DFT results

With the study of adsorption in the RPA (on RPBE's orbitals and structures), we obtain for the (110) surface of RhZn (Pm-3m) (sites: 2) a ΔE_RPA (top − best non-top site) for H adsorption of 0.41 eV and a RPA energy of CO bound to a single surface atom minus that at its lowest-energy other site of -0.31 eV.
With the study of adsorption in the RPA (on RPBE's orbitals and structures), we obtain for the (001) face of YPt5As (P4/mmm, #123) a ΔE_RPA (top − best non-top site) for H adsorption of 0.15 eV.
Calculations on the (100) surface of Pd7TlGe2 (C2/m) (sites: 2) with the study of adsorption in the RPA (on RPBE's orbitals and structures) yield a ΔE_RPA (top − best non-top site) for H adsorption of 0.28 eV and a RPA energy of CO bound to a single surface atom minus that at its lowest-energy other site of 0.07 eV.
Calculations on the (0001) surface of SmMgPd (P-62m) with the study of adsorption in the RPA (on RPBE's orbitals and structures) yield a ΔE_RPA (top − best non-top site) for H adsorption of 0.68 eV.
Calculations on the (001) face of Sr3Pd2As3 (Cmcm, #63) with the study of adsorption in the RPA (on RPBE's orbitals and structures) yield a ΔE_RPA (top − best non-top site) for H adsorption of 0.00 eV.
With the study of adsorption in the RPA (on RPBE's orbitals and structures), we obtain for the (010) face of SrPd (Cmcm, #63) (sites: 2) a ΔE_RPA (top − best non-top site) for H adsorption of -0.42 eV and a RPA energy of CO bound to a single surface atom minus that at its lowest-energy other site of 0.07 eV.